Within r2SCAN on HSE06 geometries, a defect pair of hydrogen at an interstitial site and hydrogen at an interstitial site in α-aluminium oxide in R-3c, rhombohedral (charge -1, spin 1/2, about C1 symmetry, nucleus: Al with 6 O at 1.87 to 2.00 Å and 1 H at 1.91 Å, 1.91 Å from the atom with the most spin) (remark: this charge is never the stable one) is found to have an aluminum-27 nuclear quadrupole coupling eQV_zz/h of -2.35 MHz and a local spin population from Voronoi analysis of 0.003 electrons.

A carbon-on-nitrogen substitution in 2H-aluminium nitride (charge +1, spin 1, about C1 symmetry, nucleus: Al with 3 N at 1.84 to 1.87 Å and 1 C at 2.06 Å, 2.06 Å from the atom with the most spin) was studied in DD-PBE0 on HSE06 geometries, where its aluminum-27 nuclear quadrupole coupling eQV_zz/h equals 11.7 MHz and its local spin population from Voronoi analysis equals 0.060 electrons.

Al on Si's site next to F on O's site in alpha-quartz SiO2 in P3221 (charge +1, spin 1/2, about C1 symmetry, nucleus: Al with 3 O at 1.65 to 1.72 Å and 1 F at 1.81 Å, part of the defect, 1.72 Å from the atom with the most spin) was studied in PBEsol on HSE06 geometries (remark: HSE06, which gave the structure, may spread the hole too far), where its aluminum-27 nuclear quadrupole coupling eQV_zz/h equals -17.8 MHz and its local spin population from Voronoi analysis equals -0.006 electrons.

Within r2SCAN on HSE06 geometries, Al on Hf's site next to interstitial F in monoclinic HfO2 in P21/c (charge -1, spin 1/2, about C1 symmetry, nucleus: Al with 5 O at 1.83 to 2.13 Å, part of the defect, 3.58 Å from the atom with the most spin) (remark: this charge is never the stable one) is found to have an aluminum-27 nuclear quadrupole coupling eQV_zz/h of 6.74 MHz and a local spin population from Voronoi analysis of 0.000 electrons.

Within HSE06, an aluminum-on-silicon substitution in hafnon (hafnium orthosilicate) (charge 0, spin 1/2, about Cs symmetry, nucleus: Al with 4 O at 1.70 to 1.82 Å, part of the defect, 1.82 Å from the atom with the most spin) (remark: a lower, rearranged state exists; the sign means little, as η is near 1) is found to have an aluminum-27 nuclear quadrupole coupling eQV_zz/h of 13.9 MHz and an asymmetry parameter of the electric-field-gradient (EFG) tensor of 0.92.

Within r2SCAN on HSE06 geometries, an aluminum-on-hafnium substitution in hafnium zirconate (HfZrO4) in Pc, monoclinic (polar orthorhombic phase, Hf and Zr in alternate (001) planes, charge 0, spin 1/2, about C1 symmetry, nucleus: Al with 6 O at 1.90 to 2.00 Å, part of the defect, 1.97 Å from the atom with the most spin) (remark: a lower, rearranged state exists) is found to have an aluminum-27 nuclear quadrupole coupling eQV_zz/h of 3.03 MHz and a local spin population from Voronoi analysis of -0.009 electrons.